cleavage of the CFBrI–I bond in gas-phase CFBrI2; ωB97M-V//ωB97X-D3(BJ) (remark: not checked against measurements); energy required to break the bond at T = 0 K 1.79 eV
gas-phase reaction AlH2(CF3) → AlH2 + CF3; PBE0-D3(BJ); reactant Al-C distance to the leaving group 2.030 Å; Wiberg-Mayer bond order to the leaving group (total) 0.74; relaxed bond stiffness (inverse compliance) of the bond being cleaved 197 N/m; Σq_Bader over the atoms of the leaving ligand, reactant state -0.81 e; De to unrelaxed fragments 346 kJ mol⁻¹
Ruddlesden-Popper-type Sr3Ti2O7 with calcium substituting for 4 of the strontium atoms in 2 formula units, lowest arrangement found, stress-free, space group Cmc21; DD-PBE0 on r²SCAN+rVV10 geometries (remark: not checked against measurements); calculated VBM–CBM gap 3.82 eV
hafnium silicate (#141), H-H pair (H_i–H_i), charge -2, atom: O with 1 Si at 1.73 Å and 2 Hf at 2.08 to 2.10 Å, 2.1 Å from the defect; r²SCAN ΔSCF (remark: such values missed their lab check); ΔEB(O 1s) relative to the perfect crystal -1.71 eV; initial-state term of ΔEB(O 1s) (defective minus perfect crystal) -1.39 eV; core-hole screening component of the oxygen 1s XPS chemical shift vs. the defect-free crystal -0.32 eV
Al7BN8 (#8), interstitial Zn atom, atomically ordered alloy; DFT-HSE06 (remark: a lower state may be missing; the guest may have taken a host atom's site; this method missed its lab check on levels); emission FWHM at 300 K for hole capture in charge state +1 0.84 eV
amorphous In-Ga-O with In:Ga = 1:2, O atom (bonded to 2 In and 1 Ga; 3.99 Å from the defect) at an O vacancy (charge 0; the missing O was bonded to 2 In and 2 Ga; nearest metals Ga at 1.5 Å, In at 1.9 Å, In at 2.3 Å, Ga at 2.5 Å and Ga at 3.4 Å); DFT-r2SCAN (remark: not checked against measurements; a learned potential made the glass; with the core hole its sign may differ); initial-state contribution to the O 1s binding energy shift from the average over O atoms in the defect-free film -0.31 eV; defect-induced initial-state shift in the O 1s binding energy of the same atom -0.13 eV
a free-standing (-111) film of 5 cation layers cut from monoclinic (P21/c) HfO2, with 3 NH3 taken up on each face per 44 Å² cell; PBEsol on r²SCAN+rVV10 geometries (remark: not checked against measurements); γ_surf (mean of both faces, relative to the crystal and free NH3 at 0 K) 0.17 J/m²; ΔE vs. bulk m-phase (P21/c) and free NH3 at 0 K 45.4 meV per cation; [E(slab + n NH3) − E(bare slab) − n E(NH3)]/n -0.917 eV
bare Ru(0001), tricarbonyl(1,3-cyclohexadiene)ruthenium adsorbed on a full inhibitor layer of aniline (bound by aniline → C6H6N* + ½ H2; 1.9 per nm²), less one molecule per cell,, 1.57 nm² cell; transition-state theory on rev-vdW-DF2//r²SCAN+rVV10 (remark: not checked against measurements; with estimated vibrations); Arrhenius activation energy of molecular desorption at 250 °C 3.87 eV; log10 of the rate constant for non-dissociative desorption in s⁻¹ at 150 °C -25.2; log10 of the rate constant for non-dissociative desorption in s⁻¹ at 250 °C -16.3; log10 of the rate constant for non-dissociative desorption in s⁻¹ at 350 °C -10.4
formation of MoO(BCl2O)Br2Cl from MoO2Br2 and BCl3 via gas-phase addition; PBE0-D3(BJ)//ωB97X-D3(BJ) (remark: not checked against measurements); heat of reaction ΔH at 298 K -45.4 kJ mol⁻¹
4H-silicon carbide, Si-site Fe, at the h site of the Si sublattice in 4H, 0 charge state, total spin 2, near-Cs symmetry; r²SCAN on HSE06 geometries; total spin-up minus spin-down population of the C atoms 0.36 electrons; total spin-up minus spin-down population of the Fe atoms 3.37 electrons; total spin-up minus spin-down population of the Si atoms 0.27 electrons
NaTaO3 (perovskite), (001) film at +3% biaxial strain, space group Cc, pseudocubic axes a ≤ b, single domain at 0 K and fixed strain; DFT (LDA) (remark: the same calculation in r2SCAN+rVV10 missed its lab check; a very soft mode makes the permittivity uncertain normal to the film; the cell is polar, so this may be a frozen ferroelectric's response; the soft mode is very sensitive to the pseudopotentials); directionally averaged static relative permittivity εr 69.8; total (electronic + ionic) out-of-plane dielectric constant 64.1; static k-value in the a direction 72.4; static dielectric constant along b 72.8; c-axis static κ 64.1
Al-Nb co-doped m-HfO2 (P21/c), 6.25 cat% Al and 6.25 cat% Nb, stress-free, Hf28Al2Nb2O64 SQS supercell, one configuration; DFT-r2SCAN; εr^S (static, mean) 18.7; smallest principal static relative permittivity, strain-clamped 15.5; second-largest principal static permittivity at constant strain 19.5; largest principal static dielectric constant at fixed strain 21.2
CF2 on NH2/H-terminated Si(100)-(2×1), one of each per dimer, with the NH2 groups all on one side of the dimer row, coverage 0.85 × 10¹⁴ cm⁻², molecular state; HSE06-D3//r²SCAN+rVV10 (remark: not checked against measurements; at best metastable, as a reacted form is lower in r2SCAN+rVV10); E_ads (negative for stable adsorption) -0.70 eV
gas-phase dissociative ionization e⁻ + GaMe2(nBu) → GaMe(nBu)⁺ + CH3 + 2 e⁻; B2GP-PLYP-D3(BJ)//ωB97X-D3(BJ) (remark: not checked against measurements); thermochemical onset at 0 K 8.71 eV
Ni/Si-terminated NiSi(111) with adsorbed CH2C(N)N; optB88-vdW//rev-vdW-DF2 (remark: the same calculation in rev-vdW-DF2 missed its lab check); reaction energy to form it from the gases CH4, NH3 and H2 2.03 eV
wet chemical oxidation of the Ga-As bond in GaAs (cluster model Ga(OH)2(H2O)-AsH2) by aqueous H2O2, 1 M etchant, +4 explicit H2O, multi-step oxidation; ωB97M-V/C-PCM//B3LYP-D4 (remark: this method missed its lab check; includes the metal's uptake of water; the metal may hold too few waters); G_rel of the reactant complex (RC) at 25 °C, with the infinitely separated reactants set to zero -11.7 kJ mol⁻¹; Gibbs energy of the first intermediate relative to the separated reactants (with the bond whole and no new group other than water on the metal after the oxidant has split, 25 °C) -223.6 kJ/mol; Gibbs free energy change from the isolated reactants to the second transition state (involving 2 H transfers) at 25 °C -219.6 kJ mol⁻¹; Gibbs energy of the second intermediate relative to the separated reactants (with the bond whole and no new group other than water on the metal after the oxidant has split, 25 °C) -249.5 kJ/mol; Gibbs energy of the third transition state relative to the separated reactants (Ga-O forms and Ga-As breaks, 25 °C) -251.5 kJ/mol; relative Gibbs energy of the post-reaction complex (25 °C, separated reactants as zero) -317.2 kJ mol⁻¹
wurtzite aluminum nitride, Ge-O pair (Ge_Al–O_N), charge -2, Cs symmetry, atom: the defect's O, with 3 Al as neighbours; RPBE at r²SCAN's lattice; highest single-atom vibrational wavenumber in a 72-site cell with one k-point and all other atoms frozen 612 cm⁻¹
alpha-quartz silica (#154), interstitial Au atom; DD-RSH-CAM (remark: a lower state may be missing; spin-orbit coupling matters here, and is left out; less sure for a partly filled d or f shell; the host's gap may be too wide; this method missed its lab check); ε(+/-) − Ev 7.39 eV; Ec − ε(+/-) 3.53 eV
CaCu5-type YCu5 (#191); TASK (remark: not checked against measurements); ballistic-limit conductance per cross-sectional area, current crossing the (0001) plane 0.980 ×10¹⁵ S/m²; ballistic-limit conductance per cross-sectional area, current crossing the (10-10) plane 0.589 ×10¹⁵ S/m²; ballistic-limit conductance per cross-sectional area, current crossing the (11-20) plane 0.620 ×10¹⁵ S/m²; ballistic-limit conductance per cross-sectional area, current crossing the (10-11) plane 0.883 ×10¹⁵ S/m²; ballistic conductance per area, mean over all planes 0.775 ×10¹⁵ S/m²
the gas-phase dissociation PdH → Pd + H; PBE0-D3(BJ)//ωB97X-D3(BJ) (remark: not checked against measurements); energy required to break the bond at T = 0 K 2.30 eV
the reaction Si2H6* → 2 SiH3* on Si-terminated CoSi2(111); rev-vdW-DF2 (remark: this method missed its lab check); transition-state energy referenced to the vapour-phase reactant 0.40 eV
rupture by HF in an aqueous medium of the silicon-silicon bond in the SiH2(OH)-Si(SiH3)(GeH3)2 cluster used to model SiGe, 1 M etchant, 3 more waters treated explicitly, associative channel, distinct from the lowest-lying path found; ωB97M-V/SMD//B3LYP-D4 (remark: this method missed its lab check); maximum Gibbs energy rise from the reactants or any minimum to a later transition state at 25 °C 70.1 kJ mol⁻¹
amorphous-phase InGaZnO4, Zn atom (bonded to 4 O; 2.51 Å from the defect) at interstitial H (charge +1; as a hydroxyl; nearest metals Ga at 2.5 Å, Zn at 2.5 Å, Zn at 2.7 Å, Ga at 2.8 Å and Ga at 3.0 Å); LAK on r²SCAN geometries (remark: such values missed their lab check; a learned potential made the glass; includes a lasting rearrangement of the glass; the sign means little, as η is near 1); C_Q(⁶⁷Zn) -15.4 MHz
zinc blende gallium phosphide, P-site Cl, charge +2, atom: P with 4 Ga at 2.31 to 2.39 Å, 3.9 Å from the defect; HSE06 ΔSCF on r²SCAN geometries (remark: such values missed their lab check, which had only other elements); ΔEB(P 2p) relative to the perfect crystal 0.68 eV